Simulation summary

isolated system of one neutral fluorine atom and one neutral chromium atom, lowest electronic state found, relative to the separate atoms / scalar-relativistic Hartree-Fock (remark: not checked against measurements) / pair interaction energy at an interatomic distance of 0.125 Å: 10614.4 eV / pair interaction energy at an interatomic distance of 0.15 Å: 7716.2 eV / pair interaction energy at an interatomic distance of 0.2 Å: 4412.3 eV / pair interaction energy at an interatomic distance of 0.25 Å: 2736.3 eV / pair interaction energy at an interatomic distance of 0.3 Å: 1820.1 eV / pair interaction energy at an interatomic distance of 0.35 Å: 1278.4 eV
isolated system of one neutral scandium atom and one neutral technetium atom, lowest electronic state found, relative to the separate atoms / scalar-relativistic r2SCAN (remark: not checked against measurements; r2SCAN's free Tc atom has a configuration that isn't the lowest in CCSD(T)) / pair interaction energy at an interatomic distance of 0.9 Å: 174.3 eV / pair interaction energy at an interatomic distance of 1 Å: 103.1 eV / pair interaction energy at an interatomic distance of 1.1 Å: 61.18 eV / pair interaction energy at an interatomic distance of 1.2 Å: 35.55 eV / pair interaction energy at an interatomic distance of 1.3 Å: 19.54 eV / pair interaction energy at an interatomic distance of 1.4 Å: 9.624 eV
isolated system of one neutral calcium atom and one neutral lead atom, lowest electronic state found, relative to the separate atoms / scalar-relativistic Hartree-Fock (remark: not checked against measurements) / pair interaction energy at an interatomic distance of 0.3 Å: 9361.7 eV / pair interaction energy at an interatomic distance of 0.35 Å: 6306.9 eV / pair interaction energy at an interatomic distance of 0.4 Å: 4357.2 eV / pair interaction energy at an interatomic distance of 0.45 Å: 3092.1 eV / pair interaction energy at an interatomic distance of 0.5 Å: 2261.7 eV / pair interaction energy at an interatomic distance of 0.6 Å: 1290.8 eV
isolated system of one neutral zirconium atom and one neutral xenon atom, lowest electronic state found, relative to the separate atoms / scalar-relativistic LDA (remark: not checked against measurements) / pair interaction energy at an interatomic distance of 0.8 Å: 626.4 eV / pair interaction energy at an interatomic distance of 0.9 Å: 402.6 eV / pair interaction energy at an interatomic distance of 1 Å: 269.8 eV / pair interaction energy at an interatomic distance of 1.1 Å: 184.4 eV / pair interaction energy at an interatomic distance of 1.2 Å: 127.0 eV / pair interaction energy at an interatomic distance of 1.3 Å: 88.95 eV
isolated system of one neutral bromine atom and one neutral hafnium atom, lowest electronic state found, relative to the separate atoms / scalar-relativistic Hartree-Fock (remark: not checked against measurements; lacks spin-orbit coupling, which matters here) / pair interaction energy at an interatomic distance of 1.8 Å: 5.309 eV / pair interaction energy at an interatomic distance of 2 Å: -0.114 eV / pair interaction energy at an interatomic distance of 2.2 Å: -2.507 eV
an isolated pair of neutral Zn and Nb atoms, lowest electronic state found, relative to the separate atoms / scalar-relativistic LDA (remark: not checked against measurements) / pair interaction energy at an interatomic distance of 2.2 Å: -0.430 eV / pair interaction energy at an interatomic distance of 2.4 Å: -0.910 eV / pair interaction energy at an interatomic distance of 2.6 Å: -0.931 eV
an isolated pair of neutral Tl and Bi atoms, lowest electronic state found, relative to the separate atoms / scalar-relativistic Hartree-Fock (remark: not checked against measurements) / pair interaction energy at an interatomic distance of 0.45 Å: 8612.9 eV / pair interaction energy at an interatomic distance of 0.5 Å: 6052.6 eV / pair interaction energy at an interatomic distance of 0.6 Å: 3261.3 eV / pair interaction energy at an interatomic distance of 0.7 Å: 1889.1 eV / pair interaction energy at an interatomic distance of 0.8 Å: 1136.3 eV / pair interaction energy at an interatomic distance of 0.9 Å: 706.9 eV
isolated system of one neutral rubidium atom and one neutral bismuth atom, lowest electronic state found, relative to the separate atoms / scalar-relativistic Hartree-Fock (remark: not checked against measurements) / pair interaction energy at an interatomic distance of 0.35 Å: 10460.2 eV / pair interaction energy at an interatomic distance of 0.4 Å: 7229.7 eV / pair interaction energy at an interatomic distance of 0.45 Å: 5083.4 eV / pair interaction energy at an interatomic distance of 0.5 Å: 3636.8 eV / pair interaction energy at an interatomic distance of 0.6 Å: 2004.5 eV / pair interaction energy at an interatomic distance of 0.7 Å: 1190.0 eV